Formula	Symmetry	Theory	Remark	Highest optical phonon frequency at Γ [cm⁻¹]
NiCoAs	Pnma, orthorhombic	MACE-MPA-0 (machine-learned potential)	without LO-TO splitting	300